DFT results

Formula, Symmetry, System, Method, Result
FeTaO4, I-4m2, -3.6% biaxial strain in the (001) plane, DFT-HSE06, lattice constant a 5.253 Å; lattice constant b 5.253 Å; lattice constant c 10.52 Å; density 6.883 g/cm³; mean distance to the nearest neighbour 1.933 Å; shortest distance from Ta to its first shell of neighbours 1.913 Å
In4Ga2As3Sb3, No. 156, +0.5% uniaxial strain parallel to [1-100], DFT-r2SCAN, lattice constant a 4.398 Å; lattice constant c 21.55 Å; density 5.487 g/cm³; mean distance to the nearest neighbour 2.642 Å; shortest distance from As to its first shell of neighbours 2.470 Å; longest distance from As to its first shell of neighbours 2.679 Å
Cs-Na-Au-Bi compound CsNa2Au3Bi2, No. 166, -, DFT-HSE06, lattice constant a 5.940 Å; lattice constant c 24.42 Å; density 7.928 g/cm³; mean distance to the nearest neighbour 3.040 Å; mean distance from Na to its 14 nearest neighbours 3.638 Å
AuAsTe4, No. 12, -1.5% uniaxial strain parallel to [100], DFT-PBEsol, lattice constant a 12.41 Å; lattice constant b 4.246 Å; lattice constant c 7.072 Å; density 8.334 g/cm³; mean distance to the nearest neighbour 2.832 Å; shortest distance from Au to its first shell of neighbours 2.810 Å